When the neutral iron vacancy in tetragonal FeTe (tellurium-rich, 32 atoms/cell) is calculated with r²SCAN+rVV10, the defect formation enthalpy ΔHf is 0.46 eV. When the neutral sulfur vacancy (site 4 of 4) in GeSb₂S₄ (R3m) (pure-element reservoirs, 28-atom supercell) is calculated with LDA (remark: doubtful: it includes the strain energy of another functional's geometry), the defect formation enthalpy ΔHf is 1.82 eV. We ran PBEsol on a neutral Li interstitial in α-quartz SiO2 (P3121) (27-atom cell, O-rich) and found that its defect formation enthalpy ΔHf is 1.29 eV. When the neutral osmium vacancy in OsPt₄ (R3̄m) (platinum-rich, 35 atoms/cell) is calculated with MACE-MPA-0 (machine-learned potential), the defect formation enthalpy ΔHf is 1.13 eV. We ran PBE+D3 on the neutral aluminum vacancy in MgZnAl₄O₈ (F4̄3m) (pure-element reservoirs, 28-atom supercell) (remark: doubtful: it includes the strain energy of another functional's geometry) and found that its defect formation enthalpy ΔHf is 11.85 eV. We ran PBE on a neutral N interstitial in TiHfCN (R3m) (28-atom cell, from the pure elements) and found that its defect formation enthalpy ΔHf is 2.52 eV. When the neutral germanium vacancy in GeC₇ (P4̄3m) (germanium-rich, 64 atoms/cell) is calculated with PBE, the defect formation enthalpy ΔHf is 2.40 eV. We ran RPBE on a neutral Li vacancy in NaLiNb2O6 (R3) (40-atom cell, from the pure elements) (remark: doubtful: it includes the strain energy of another functional's geometry) and found that its defect formation enthalpy ΔHf is 4.73 eV. We ran PBEsol on the neutral zirconium vacancy in ordered Hf₀.₅Zr₀.₅Mo₂ (F4̄3m) (pure-element reservoirs, 24-atom supercell) and found that its defect formation enthalpy ΔHf is 5.76 eV. When the neutral copper vacancy in CuAl₃ (P4/mmm) (copper-rich, 32 atoms/cell) is calculated with optB86b-vdW (remark: doubtful: it includes the strain energy of another functional's geometry), the defect formation enthalpy ΔHf is 0.82 eV. We ran optB88-vdW on the neutral selenium vacancy (site 2 of 3) in ordered NbS₀.₅Se₁.₅ (P6̄m2) (pure-element reservoirs, 36-atom supercell) (remark: doubtful: it includes the strain energy of another functional's geometry) and found that its defect formation enthalpy ΔHf is 2.38 eV. When the neutral chlorine vacancy (site 1 of 2) in ordered RuCl₁.₅Br₁.₅ (Amm2) (pure-element reservoirs, 32-atom supercell) is calculated with MACE-MPA-0 (machine-learned potential) (remark: doubtful: it includes the strain energy of another functional's geometry), the defect formation enthalpy ΔHf is 2.29 eV.